gas-phase abstraction Ir(acac)(cod) + OH → Ir(CH3C(O)CHC(CH2)O)(cod) + H2O, acac: acetylacetonate, cod: 1,5-cyclooctadiene; r2SCAN-D4//ωB97X-D3(BJ) (remark: the same calculation in ωB97M-V missed its lab check on transition metals' reaction enthalpies); ΔH_rxn at 298 K: -108.7 kJ/mol
P42/nmc tetragonal HfO2 containing 3.12% indium and 3.12% tantalum on the metal sites, zero external stress, random alloy modelled by one Hf30InTaO64 SQS; GGA-PBEsol (remark: not checked against measurements; the tetragonal cell is distorted, and is tetragonal only on average; the cell is held, and may deform if free; the atoms moved further after the cell was relaxed, which leaves some stress); one third of the trace of the optical dielectric tensor: 5.16
elementary step CH3CCC(CH3)O* → CH3C(O)CCCH2* + H* on the Ru/Si-terminated (110) surface of RuSi in the CsCl structure type; r2SCAN+rVV10//rev-vdW-DF2 (remark: not checked against measurements); ΔrE for separately adsorbed species: 0.28 eV
face-centred cubic rhodium (100) with 4.3 × 10¹⁸ chlorine atoms per m², deposited randomly and annealed, averaged over 2 configurations, surface cell area 116 Å²; LAK + Boltzmann transport (remark: the same calculation in r2SCAN missed its lab check); diffuse scattering fraction 1 - p (0 for specular scattering): 0.892; (ρ − ρ_bulk)·d per surface of a thick film: 5.89 μΩ cm nm
gas-phase dissociative ionization e⁻ + Rh(allyl)2 → Rh(allyl)⁺ + allyl + 2 e⁻; r2SCAN-D4//ωB97X-D3(BJ) (remark: not checked against measurements); 0 K thermochemical threshold energy: 9.57 eV
gas-phase addition pathway from MoOCl3 + BH3 to MoH(BH2O)Cl3; ωB97X-D3(BJ); transition-state entropy at 298 K and 1 bar (relative to the separated reactants, doublet path, step 2 of 2): -154.6 J/(mol K); zero-point contribution to the transition-state enthalpy (relative to the separated reactants, doublet path, step 2 of 2): 8.5 kJ/mol
Cl-terminated Si(100)-(2×1), one Cl per surface dimer atom, reaction Cl* + AsH3 → AsH2* + HCl, 1.18 nm² supercell; HSE06-D3(BJ)//r2SCAN+rVV10 (remark: not checked against measurements; the gaseous product is hardly bound there); energy change of reaction from isolated reactants to adsorbed products: 0.32 eV
Cr (single atom) / free-standing pristine 1L GaSe; rev-vdW-DF2 on r2SCAN+rVV10 geometries (remark: not checked against measurements); through-plane migration barrier across the sheet from the deepest site: 0.98 eV
M-phase (P21/c) HfO2 (011) film with 8 layers of metal ions and vacuum on both sides, clean film held at +3% biaxial lattice strain; r2SCAN+rVV10 (remark: not checked against measurements); in-plane σ_bulk parallel to the 5.24 Å cell edge at the same strain (σ > 0 in tension): 9.87 GPa; in-plane normal stress of the equally strained bulk transverse to the 5.24 Å lattice vector (positive in tension): 9.09 GPa; magnitude of σxy in the identically strained bulk (x along the 5.24 Å cell edge, y in-plane): 1.04 GPa; surface stress along the 5.24 Å cell edge (tensile positive): -2.99 N/m; surface stress ⊥ 5.24 Å cell edge (+ tensile, − compressive): 0.90 N/m; absolute in-plane shear surface stress parallel to the 5.24 Å cell edge: 0.68 N/m
amorphous In-Ga-Zn oxide (In:Ga:Zn = 1:1:4), Zn atom (with a share of the trapped electrons; neighbours O at 1.98, 2.03 and 2.03 Å; nearest metal Zn at 2.52 Å; 1.76 Å from the defect) at an O vacancy (charge 0; the missing O was bonded to 4 Zn; nearest metals Zn at 1.5 Å, Zn at 1.8 Å, Zn at 1.9 Å, Zn at 3.2 Å and Zn at 3.3 Å); LAK ΔSCF on r2SCAN geometries (remark: not checked against measurements; a learned potential made the glass); Zn 2p chemical shift in binding energy, referenced to the average of all Zn sites in the defect-free film: -0.11 eV
O interstitial at the Σ9 (221)/[1-10] symmetric tilt GB in CsCl-type NiAl, solute concentration at the boundary of 1 atom/0.74 nm²; GGA-PBEsol (remark: not checked against measurements); ground-state-site segregation energy from an interstitial site in bulk NiAl (negative if energetically favourable): -1.84 eV
Ce-substituted ZrO2 (monoclinic, P21/c) with a Ce cation fraction of 12.5%, zero external stress, random alloy modelled by one Zr28Ce4O64 SQS; r²SCAN (remark: not checked against measurements); one third of the trace of the optical dielectric tensor: 5.06
reaction Mo(N(CH3)2)4(g) + 2 chd(g) → Mo(s) + 2 cyclo[CH2CH2CH2CH2CHCH](g) + 4 CH3NCH2(g), chd: 1,3-cyclohexadiene; RPBE//rev-vdW-DF2 (remark: this method missed its lab check, putting depositions too far uphill); electronic energy of reaction: -0.13 eV; ΔG_rxn (200 °C, each gas at 1 bar): -2.52 eV; ΔG_rxn (300 °C, each gas at 1 bar): -2.98 eV; ΔG_rxn (400 °C, each gas at 1 bar): -3.43 eV
AlMe3 adsorbed on bare TaC(100), coverage 0.78 per nm², intact; vdW-DF2 (remark: the same calculation in r2SCAN+rVV10 missed its lab check; counts from the monomer, though the vapour can be largely dimers); adsorption energy, defined as E(adsorbate/surface) − E(surface) − E(free adsorbate): -1.07 eV
Hf/N-terminated HfN(100) with adsorbed NH2NH; optB88-vdW//rev-vdW-DF2 (remark: the same calculation in rev-vdW-DF2 missed its lab check; the program warned about an electronic state); formation energy relative to NH3(g) and H2(g): -0.06 eV
initially bare bixbyite In2O3(111), after replacing 3.4 O per nm² by S, reaction O(surface) + 1/2 S2(g) → S(surface) + 1/2 O2(g), 1.78 nm² cell; r2SCAN+rVV10 (remark: not checked against measurements); average reaction energy from zero to this coverage: 0.47 eV
gaseous Cr(CO)2⁻, quartet, anion of: dicarbonylchromium; r2SCAN-D4//ωB97X-D3(BJ) (remark: the doublet is spin-contaminated, so the true gap may differ much; a ground state's spin is unsure); change in electronic energy from quartet to doublet: 0.18 eV
bare TiO2 anatase (101), ligand transfer O* + SO2Cl2 → O-SO2Cl* + Cl*, which hands Cl to a top Ti atom (originally bonded to 5 O), 1.55 nm² surface cell; HSE06-D3(BJ)//r2SCAN+rVV10 (remark: not checked against measurements); adsorption energy before reaction (negative if bound): -0.79 eV; reaction energy with the separated reactants as the zero of energy: -1.84 eV; product energy relative to the isolated reactants, at the most favourable site found: -2.20 eV
AuMe3(PMe3) adsorbed on hydroxylated α-Al2O3(0001), with 15.3 bridging OH per nm², molecular adsorption, coverage 0.73 nm⁻²; r2SCAN+rVV10; adsorption-induced deformation energy of the surface: 0.08 eV; adsorbate preparation energy: 0.04 eV; interaction energy of adsorbate and substrate frozen in their adsorbed geometries: -1.19 eV; non-local van der Waals contribution to the adsorption energy: -0.60 eV
*Ru(CH2CHCH2)2 → *Ru(CH2CHCH2)(CH2CHCH) + *H over Ru(0001); r2SCAN+rVV10//rev-vdW-DF2 (remark: this method puts whole depositions too far uphill); ΔrE for separately adsorbed species: -0.58 eV
gas-phase reaction MoO2Br2 + Si(O)(OSiH3)2 → MoO2(OSiBr(OSiH3)2)Br, second reactant: a molecular model of a silanone, which is an Si=O; surface modeled: silica; PBE0-D3(BJ)//ωB97X-D3(BJ) (remark: not checked against measurements); ΔH_rxn at 298 K: -273.0 kJ/mol
PSG with a 1:8 P:Si atomic ratio (modeled as Si32P4O74), reaction P=O + HF → P(F)-OH of one molecule with one P=O bond, at one 1.45 Å bond picked as typical, with the attacked P bonded to O at 1.45, O at 1.57, O at 1.57 and O at 1.58 Å, and the double bond's O to 1 P, in the product; r2SCAN+rVV10 (remark: the glass is a bond-switching model); distance from the attacked P to the double bond's O: 1.59 Å; P–F distance (attacked atom to the molecule's F): 1.68 angstrom; distance between the F of the molecule and the transferred H: 2.00 angstrom; distance from the double bond's O to the transferred H: 0.97 Å
cyclo[CH2CHCHCHCHCH]/Al3Ti(110) adsorption system (Al-terminated surface); RPBE//rev-vdW-DF2 (remark: the same calculation in rev-vdW-DF2 missed its lab check); formation energy relative to CH4(g) and H2(g): 7.66 eV
zinc-blende InAs (F-43m), Au on In's site; DD-RSH-CAM (remark: this charge state isn't settled); dNN(Au–As) at q = +1: 2.51 angstrom; Au displacement from the ideal lattice site, charge state +1: 0.04 angstrom